- glassy Se-Ge-Si (25 at.% Ge and 22 at.% Si, balance Se): r²SCAN+rVV10 (remark: a learned potential made the glass; this method failed its lab check; its conductivities tend to be low) thermal conductivity (Allen-Feldman, 300 K) 0.185 W/m·K, thermal diffusivity α at 300 K 0.134 mm²/s